Calculated properties

rhombohedral CsGeBr3 in R3m, kelvin: 350 | dynamics in feram | Curie temperature from feram simulations 475 K | spontaneous polarization Ps at 350 K from feram 26.8 μC/cm²